Computed values

Task: estimate the DFT-HSE06 result for a neutral Mo-on-Se antisite (site 4 of 4) in NbWMo2Se8 (Imm2) (24-atom cell).
Answer: density of states within about 0.4 eV of the Fermi level 0.049 states/eV per atom

Q: What does r2SCAN+SOC give for calcium replacing platinum in Pt1 Te1 (R-3m, rhombohedral) (7.14% Ca)?
A: The density of states within about 0.4 eV of the Fermi level is 0.508 states/eV per atom.

Q: What does DFT-PBEsol give for Co3 Mo1 (I4/mmm, tetragonal)?
A: The density of states within about 0.4 eV of the Fermi level is 1.140 states/eV per atom, the spin polarisation near the Fermi level is -15.43 % and the largest spin moment on one atom is 0.957 μB.

Q: What does DFT-HSE06 give for a neutral indium vacancy (next to 1 N) in In6 N1 P1 Sb4 (Pmm2, orthorhombic) (24-atom cell)?
A: The density of states within about 0.4 eV of the Fermi level is 0.306 states/eV per atom.

Task: estimate the r2SCAN+D3(BJ)-ATM result for a neutral copper vacancy (next to 12 Cu) in Cu7 Zn1 (Fm-3m, cubic) (32-atom cell).
Answer: density of states within about 0.4 eV of the Fermi level 0.293 states/eV per atom

Task: estimate the BEEF-vdW result for As2 P1 Pd8 (P-1, triclinic).
Answer: density of states within about 0.4 eV of the Fermi level 0.359 states/eV per atom

Q: What does DFT-PBEsol give for the neutral hydrogen interstitial in Ga1 Mg3 Sn4 (Pmmm, orthorhombic) (32-atom cell)?
A: The density of states within about 0.4 eV of the Fermi level is 0.431 states/eV per atom.

Task: estimate the DFT-PBEsol result for a neutral zinc antisite on the tellurium site in Cu2 Ge1 S2 Te2 Zn1 (Fmm2, orthorhombic) (32-atom cell).
Answer: density of states within about 0.4 eV of the Fermi level 0.190 states/eV per atom

Task: estimate the r2SCAN+rVV10 result for a neutral Ge vacancy in RuCo3Ge3Si (R3) (32-atom cell).
Answer: density of states within about 0.4 eV of the Fermi level 0.316 states/eV per atom, spin polarisation near the Fermi level -10.07 %, net spin moment of the cell 9.938 μB and largest spin moment on one atom 1.344 μB

Q: What does DFT-PBEsol give for Mn substituting for V in B2 VRu (Pm-3m) (12.5% Mn)?
A: The density of states within about 0.4 eV of the Fermi level is 1.312 states/eV per atom, the spin polarisation near the Fermi level is 4.83 %, the net spin moment of the cell is 4.618 μB and the largest spin moment on one atom is 3.409 μB.

Q: What does DFT-HSE06 give for zinc replacing germanium in Cu2Sb-type manganese aluminum germanide (P4/nmm, tetragonal) (1 in 8)?
A: The density of states within about 0.4 eV of the Fermi level is 0.270 states/eV per atom, the spin polarisation near the Fermi level is -14.63 %, the net spin moment of the cell is 28.52 μB and the largest spin moment on one atom is 3.880 μB.

Q: What does DFT-PBEsol give for a neutral Mg interstitial in Mg3Ga (P-6m2) (48-atom cell)?
A: The density of states within about 0.4 eV of the Fermi level is 0.392 states/eV per atom.

Q: What does r2SCAN+SOC give for a neutral zinc antisite on the platinum site in Pt2 Rh1 Zn1 (Cmmm, orthorhombic) (32-atom cell)?
A: The density of states within about 0.4 eV of the Fermi level is 0.701 states/eV per atom.

Task: estimate the DFT-PBEsol result for As2 Ca1 Mn2 (P-3m1, trigonal).
Answer: density of states within about 0.4 eV of the Fermi level 0.497 states/eV per atom and largest spin moment on one atom 3.300 μB

Q: What does DFT-HSE06 give for Cd substituting for In in InGa3N2Sb2 (C2) (1 in 4)?
A: The density of states within about 0.4 eV of the Fermi level is 0.123 states/eV per atom.

Task: estimate the HSEsol result for filled skutterudite Ru₄NdSb₁₂.
Answer: density of states within about 0.4 eV of the Fermi level 0.372 states/eV per atom, spin polarisation near the Fermi level 1.78 % and largest spin moment on one atom 3.158 μB

Q: What does DFT-r2SCAN give for vanadium replacing niobium (14-fold site) in Fe1 Nb4 Ta3 (P4/mmm, tetragonal) (1 in 16) (remark: doubtful)?
A: The density of states within about 0.4 eV of the Fermi level is 1.050 states/eV per atom, the spin polarisation near the Fermi level is 0.62 %, the net spin moment of the cell is 2.387 μB and the largest spin moment on one atom is 2.001 μB.

Q: What does DFT-HSE06 give for ordered Sn<sub>0.6</sub>Ge<sub>0.4</sub>Se<sub>2</sub> (P-3m1, trigonal)?
A: The density of states within about 0.4 eV of the Fermi level is 0.167 states/eV per atom.

Q: What does v2-sregTM give for a neutral selenium vacancy (next to 1 Ga and 3 Mn) in Cu1 Ga1 Mn4 Se8 (I-4m2, tetragonal) (28-atom cell)?
A: The density of states within about 0.4 eV of the Fermi level is 0.393 states/eV per atom, the spin polarisation near the Fermi level is 84.42 %, the net spin moment of the cell is 31.93 μB and the largest spin moment on one atom is 3.943 μB.

Task: estimate the DFT-HSE06 result for Ge substituting for Si (next to 1 Mo, 5 Si and 4 W) in HfW2MoSi8 (Fmmm) (1 in 16).
Answer: density of states within about 0.4 eV of the Fermi level 0.229 states/eV per atom

Task: estimate the DFT-PBEsol result for a neutral Cr vacancy in WCr2BiO8 (Cmmm) (24-atom cell).
Answer: density of states within about 0.4 eV of the Fermi level 0.269 states/eV per atom, spin polarisation near the Fermi level 71.80 %, net spin moment of the cell 4.001 μB and largest spin moment on one atom 1.885 μB

Task: estimate the DFT-HSE06 result for iridium replacing platinum in Pt1 Zn3 (I4/mmm, tetragonal) (1 in 9).
Answer: density of states within about 0.4 eV of the Fermi level 0.193 states/eV per atom

Q: What does DFT-PBEsol give for Cu1 Mg1 S4 Sn1 (Imma, orthorhombic)?
A: The density of states within about 0.4 eV of the Fermi level is 0.630 states/eV per atom.

Q: What does DFT-PBEsol give for Sn substituting for Al in Zr5AlC2 (P-6m2) (1 in 4)?
A: The density of states within about 0.4 eV of the Fermi level is 0.560 states/eV per atom.

Q: What does DFT-HSE06 give for Pd substituting for W in D019 WIr3 (P63/mmc) (1 in 6)?
A: The density of states within about 0.4 eV of the Fermi level is 0.508 states/eV per atom.

Task: estimate the DFT-PBEsol result for P2 Sb2 Ti3 Zr1 (P3m1, trigonal).
Answer: density of states within about 0.4 eV of the Fermi level 0.427 states/eV per atom

Q: What does rVV10 give for Cl1 Mo3 S7 Zr1 (P1, triclinic) (far pair)?
A: The density of states within about 0.4 eV of the Fermi level is 0.413 states/eV per atom and the interaction energy of the pair (negative for attraction) is 1.530 eV.

Q: What does DFT-HSE06 give for a neutral scandium vacancy in scandium monoselenide (P6<sub>3</sub>/mmc, hexagonal) (32-atom cell)?
A: The density of states within about 0.4 eV of the Fermi level is 0.355 states/eV per atom.

Task: estimate the DFT-PBEsol result for Au1 Er2 Ru3 Sn2 (P-4m2, tetragonal).
Answer: density of states within about 0.4 eV of the Fermi level 1.565 states/eV per atom, spin polarisation near the Fermi level -72.14 %, largest spin moment on one atom 2.700 μB and energy of mixing from ErAu2Sn and ErRu2Sn in the Fm-3m structure 48.51 meV/atom

Task: estimate the r2SCAN+SOC result for C2 Ge1 Hf4 P1 (P-6m2, hexagonal).
Answer: density of states within about 0.4 eV of the Fermi level 0.299 states/eV per atom

Q: What does DFT-r2SCAN give for a tantalum substitutional in rhombohedral elemental antimony (R-3m, rhombohedral) (1 in 54)?
A: The density of states within about 0.4 eV of the Fermi level is 0.259 states/eV per atom.

Task: estimate the MS1 result for the neutral magnesium self-interstitial in Au1 Ba1 Mg1 (P31m, trigonal) (27-atom cell).
Answer: density of states within about 0.4 eV of the Fermi level 0.600 states/eV per atom